formula	symmetry	functional	lowest Γ-point phonon frequency excluding acoustic modes (imaginary reported as negative) [1/cm]
CdSnSSe	#123	PET-MAD-S 1.6 (machine-learned potential)	-66.22